Calculated properties

MoF6(ads) on Al-precovered Mo(110) with an Al areal density of 14.3 × 10^14 cm⁻², supercell area of 1.12 nm²
functional: rev-vdW-DF2
remark: this method missed its lab check on clean surfaces; an adsorbed state may be short-lived
chemisorption or physisorption energy (negative if bound): -3.46 eV
adsorption energy relative to that on the clean surface (positive = destabilized): -0.87 eV